PdCuSn2 in P-3m1; r2SCAN+SOC; density of electronic states g(E) within roughly 0.4 eV on either side of the Fermi level 0.321 states/eV per atom
YSc4N5 in I4/m, (100) surface, 10.8 Å film; r²SCAN; mean nearest-neighbour (NN) spacing 2.161 Å; film thickness t from the outermost nuclear positions 9.897 Å; separation of the closest pair of atoms 2.002 Å
Mo$_{15}$Co in No. 221, point defect $\mathrm{V_{Mo}}^{×}$ (site 4 of 4), in the molybdenum-rich limit, using a cell of 32 atoms; MACE-MPA-0 (machine-learned potential); ΔE$_{f}$ 2.65 eV
Hf2SnGeO8 in Pm, N substituting for O (site 5 of 8), 1 in 16; DSH; calculated largest energy gap near the Fermi level 3.718 eV; calculated energy gap between occupied and unoccupied states 3.718 eV; net spin magnetic moment per cell 1 Bohr magnetons; maximum site-projected spin moment 0.737 Bohr magnetons
BaMg$_{2}$Au (11-20) surface in No. 160, 4.8 Å slab; r²SCAN; mean nearest-neighbour (NN) spacing 2.853 Å; film thickness t from the outermost nuclear positions 2.966 Å; separation of the closest pair of atoms 2.651 Å
GeO$_{2}$ in No. 40, point defect $\mathrm{In_{Ge}}$, substitution level 1/12; HISS; calculated energy gap between occupied and unoccupied states 3.394 eV; net spin magnetic moment per cell 1 Bohr magnetons; maximum site-projected spin moment 0.823 Bohr magnetons
ZrSnPt$_{2}$S$_{8}$ in No. 156, point defect $\mathrm{Li_{i}}^{×}$, 36-atom cell, chemical potentials of the pure elements; revTPSS (remark: doubtful: it includes the strain energy of another functional's geometry); ΔE$_{f}$ -1.75 eV
Ba2LaTaO6 in C2/m, Hf substituting for La, 1 in 4; GGA-PBEsol (remark: doubtful); calculated largest energy gap near the Fermi level 3.322 eV